Calculated properties

formula & space group & system & theory & calculated widest gap in the density of states around E$_F$ [eV] & calculated highest occupied to lowest unoccupied eigenvalue gap [eV] \\
\hline
CaCr$_2$O$_4$ & I4$_1$/amd, No. 141 & substitutional Cd on the Cr site (Cd$_{Cr}$), 1 in every 8 substituted & GGA-PBEsol & 0.927 & 0.000 \\
ordered AlP$_{0.75}$As$_{0.25}$ & R3m, No. 160 & - & HSEsol & 1.959 & 1.959 \\